DFT results

| compound | symmetry | case | functional | remark | result |
|---|---|---|---|---|---|
| CsCN5 | P21/c | - | DFT (r2SCAN) | - | single-axis rms displacement u_rms (Cs, 298 K) 0.162 Å; single-axis rms displacement u_rms (C, 298 K) 0.133 Å; single-axis rms displacement u_rms (N, 298 K) 0.154 Å |
| Ba6BiP3 | P21/m | - | r2SCAN+SOC | The undoped crystal's own electrons and holes change the coefficient by 10 μV/K or more up to 10¹⁸ per cm³ at 600 K and up to 10¹⁹ at 900 K, and the second set's often at heavier doping and lower temperature too. Those values hang on the gap, and on giving electrons and holes the same relaxation time. r2SCAN usually makes a gap too narrow. HSE06 gives these bands a gap of 0.78 eV | intrinsic thermopower along the most conductive direction at room temperature 288 μV K⁻¹; intrinsic thermopower along the most conductive direction at 600 K 288 μV K⁻¹; intrinsic thermopower along the most conductive direction at 900 K 242 μV K⁻¹; undoped Seebeck coefficient along the second-best conducting direction at room temperature -639 μV K⁻¹; undoped Seebeck coefficient along the second-best conducting direction at 600 K -415 μV K⁻¹; undoped Seebeck coefficient along the second-best conducting direction at 900 K -345 μV K⁻¹ |
| half-Heusler ScPdSb | - | - | DFT (r2SCAN) | - | specific heat c_v at 298 K 0.260 kJ/(kg K) |
| low-temperature Li3AsO4 | - | T = 300 K | DFT (r2SCAN) | - | 50% thermal conductivity accumulation frequency at 100 nm grain size 107 cm^-1; 90% thermal conductivity accumulation frequency at 100 nm grain size 277 cm^-1 |
| PbFCl-type CaHCl | P4/nmm | - | DFT (r2SCAN) | - | centre of the most intense infrared absorption band 817 cm^-1; maximum IR mode intensity 1878 km/mol; IR intensity summed over all modes 3050 km/mol; wavenumber of the highest-lying longitudinal polar phonon 1155 cm^-1 |
| Ba2Ti6O11N2 | Cm | - | DFT (r2SCAN) | - | wavenumber of the highest-lying longitudinal polar phonon 884 cm^-1 |
| La3AsS6 | Cmc21 | - | r2SCAN+rVV10 and r2SCAN | - | max. longitudinal piezo coefficient e 0.69 C m⁻²; largest longitudinal piezoelectric modulus d 12.0 pC/N; maximum shear piezoelectric coefficient d 11.8 pC/N; magnitude of d_h 7.0 pC/N; maximum longitudinal piezoelectric voltage coefficient 95.8 mV m/N; largest squared thickness coupling factor 5.6 % |
| PtS2 | P63mc | - | r2SCAN and r2SCAN+rVV10 | - | wavenumber of the highest-lying longitudinal polar phonon 346 cm^-1 |